amorphous InGaZnO4 quenched at 3 K/ps, In atom (with a share of the trapped electrons; neighbours O at 2.13, 2.20, 2.23, 2.35 and 2.46 Å; nearest metal Ga at 2.72 Å; 3.21 Å from the defect) at interstitial H (charge -1; as a hydroxyl; nearest metals Ga at 2.6 Å, Ga at 2.6 Å, Zn at 3.1 Å, Zn at 3.1 Å and Zn at 3.2 Å) by r2SCAN meta-GGA (remark: such values missed their lab check, which had only other elements; a learned potential made the glass; metals trap two of the electrons, and in HSE06 such forms are almost never as stable as charge +1; includes a lasting rearrangement of the glass) -> ¹¹⁵In quadrupolar coupling constant C_Q -196 MHz, η (EFG) 0.61
bare C54-TiSi2(001), reaction Hf(OtBu)4 → C16H35HfO4* + H* (by C-H scission; Hf(OtBu)4 = tetrakis(tert-butoxo)hafnium), 1.57 nm² cell by r²SCAN+rVV10 (remark: this method missed its lab check on barriers; the slab has a lower form) -> transition-state energy relative to the adsorbed state 0.88 eV, E_TS relative to the separated reactants -2.66 eV
monoclinic hafnia [P21/c, monoclinic], Y–vacancy defect pair (YHf–VO), charge 0, spin 1/2, on the O site with 3 Hf at a mean 2.08 Å, about C1 symmetry, nucleus: O with 3 Hf at 2.10 to 2.26 Å and 1 Y at 2.29 Å, 4.5 Å from the atom with the most spin by HSE06 hybrid DFT -> a_iso(¹⁷O) -7.54 MHz, anisotropic ¹⁷O hyperfine coupling constant b (A∥ = a + 2b) -3.16 MHz, oxygen-17 quadrupole coupling constant (QCC) 1.72 MHz, quadrupole asymmetry parameter 0.16, Voronoi spin population of the atom 0.045 electrons, s-orbital spin population in the atom's PAW sphere 0.001 electrons
the reaction CH3C(O)2CHC(CH2)O* + O* → CH3C(O)2CHC(CH)O* + OH* on Ru(10-11) by harmonic transition-state theory on optB88-vdW//rev-vdW-DF2 (remark: the same calculation in rev-vdW-DF2 missed its lab check on barriers; close to its periodic image, so may depend on the cell's size) -> log10 of the forward rate constant in s⁻¹ at 200 °C, per site at unit coverages -3.7, log10 of the forward rate constant in s⁻¹ at 300 °C, per site at unit coverages -0.8, log10 of the forward rate constant in s⁻¹ at 400 °C, per site at unit coverages 1.2, log10 of the reverse rate constant in s⁻¹ at 300 °C, per site at unit coverages 5.3
clean 2×1-reconstructed Si(001) surface containing rebonded SB steps, reaction AsH2C(CH3)3(g) → AsHC(CH3)3* + H* (dissociative adsorption) at two neighbouring rebonded atoms at a step's foot (bare Si and bare Si), A = 4.73 nm² per surface cell by r²SCAN+rVV10 (remark: a structure isn't fully relaxed; the steps were kept buckled, though a level form with spins is lower in some methods) -> zero-point energy correction to the reaction energy from the separated reactants to the product 0.03 eV
fcc rhodium metal, diffusion of interstitial C, path: the lowest for long-range travel by r2SCAN meta-GGA (remark: the same calculation in PBEsol missed its lab check) -> lowest eigenvalue of the saddle-point elastic dipole tensor relative to the orientation-averaged ground state (positive for lattice expansion) -5.5 eV, middle principal value of the elastic dipole difference between the transition state and the orientational average of the ground state, positive for expansion 10.4 eV, largest eigenvalue of ΔP_ij = P_ij(saddle) − ⟨P_ij(ground state)⟩ averaged over orientations (positive for lattice expansion) 10.4 eV
gaseous TiCl(OMe)⁺, doublet, cation of: chloro(methoxo)titanium by ωB97X-D3(BJ) -> zero-point energy correction 1.181 eV, lowest harmonic vibrational frequency 50 cm⁻¹, highest harmonic frequency ω_max 3195 cm⁻¹
Al substituting for Ni at the Σ7 (321)[-111] symmetric tilt grain boundary in CsCl-type NiAl, 3.26 solute atoms per nm² by r²SCAN + Landauer transport (remark: this method missed its lab check on pure metals' clean boundaries; the solute changed the boundary's structure; may not be converged) -> increase in resistance-area product over the clean boundary -0.007 fΩ m², Sharvin-corrected specific resistance 0.733 fΩ m², mean electron reflectivity 43.4 %, specific Landauer conductance (per unit area) 0.5924 ×10¹⁵ S/m²
the reaction Ni(CO)2* → Ni(CO)* + CO* on Si-terminated NiSi2(111) by harmonic transition-state theory on optB88-vdW//rev-vdW-DF2 (remark: the same calculation in rev-vdW-DF2 missed its lab check on barriers) -> log10 of the forward rate coefficient in s⁻¹ at 200 °C 4.1, log10 of the forward rate coefficient in s⁻¹ at 300 °C 5.5, log10 of the forward rate coefficient in s⁻¹ at 400 °C 6.5, log10 of the reverse rate constant in s⁻¹ at 300 °C, per site at unit coverages 9.7
otherwise hydrogen-covered (000-1) face of 4H-SiC with bilayer steps, reaction SiCl3CH3(g) → SiCl2CH3* + Cl* (dissociative adsorption; SiCl2CH3 goes to the C atom and Cl to the Si atom) at an atom of a step's edge and a top atom bonded to it (bare Si and bare C), A = 2.62 nm² per surface cell by transition-state theory on r²SCAN+rVV10 (remark: this method missed its lab check on barriers) -> log10 of the reaction rate per free site in s⁻¹ from the gas at 1 Torr and 1100 °C 1.7, log10 of the reaction rate per free site in s⁻¹ from the gas at 1 Torr and 1350 °C 1.6, log10 of the reaction rate per free site in s⁻¹ from the gas at 1 Torr and 1600 °C 1.6, log10 of the rate constant in s⁻¹ from the adsorbed state at 1100 °C 10.9, log10 of the rate constant in s⁻¹ from the adsorbed state at 1350 °C 11.1, log10 of the rate constant in s⁻¹ from the adsorbed state at 1600 °C 11.1
free-standing monolayer WS2 (2H) under 2% biaxial compression by HSE06 hybrid DFT (remark: such values missed their lab check) -> absolute VBM energy (vacuum level = 0) -6.03 eV
Cu2O(100) with 5.6 bridging OH per nm² (a model of copper's native oxide), reaction CoCp2 → C10H9Co* + H* (by C-H scission; CoCp2 = bis(cyclopentadienyl)cobalt), 1.43 nm² cell by r²SCAN+rVV10 -> Bader charge of the reacting Cu atom at the transition state 0.54 e, Bader charge of the reacting O atom at the transition state -1.17 e, Bader charge of the reacting C atom at the transition state -0.37 e, Bader charge of the reacting H atom at the transition state 0.36 e
loss of one Cl atom from adsorbed SiCl2N(CH3)2 to the surface, forming SiClN(CH3)2* and Cl*, on Si-terminated NbSi2(10-12) by rev-vdW-DF2 -> Si-Cl bond length in the transition state (breaking bond) 2.69 Å, abs(ν_imag) at the TS, rigid slab 96 cm⁻¹, q_ads(TS), net Bader charge -0.88 e, zero-point energy contribution to the forward activation barrier -0.03 eV
a-SiO2 with a surface OH coverage of 4.1 per nm², reaction O-H* + Ru(chd)(CO)3 → O-Ru(CO)3(chd·H)* (Ru(chd)(CO)3 = tricarbonyl(1,3-cyclohexadiene)ruthenium) at a full inhibitor layer of bis(dimethylamino)dimethylsilane (bound by SiMe2(NMe2)2 + H* → SiC4H12N* + C2H7N; 2.1 per nm²), lateral cell area 1.45 nm², under 10 Pa of gas by transition-state theory on rev-vdW-DF2//r²SCAN+rVV10 (remark: not checked against measurements; from a constrained structure, not a true saddle; one patch of a glass that a learned potential made; the slab has a lower form; with estimated vibrations) -> log10 k_fwd (k_fwd in s⁻¹, adsorbed reactant) at 250 °C -31.8
gaseous As(OH)2, name: dihydroxoarsenic by ωB97M-V without VV10//ωB97X-D3(BJ) (remark: not checked against measurements) -> α_iso (static, electronic) 6.08 Å3
B-doped Si3Ge (P-4m2, 3.12% of Ge sites substituted, 3.8×10²⁰ cm⁻³), chemically ordered alloy, periodic neutral impurities, r2SCAN lattice of the undoped host, spin-orbit coupling neglected by TASK on r²SCAN geometries (remark: not checked against measurements) -> valence band maximum relative to the Fermi level in the undoped crystal with the same hole density and a uniform neutralising background 0.209 eV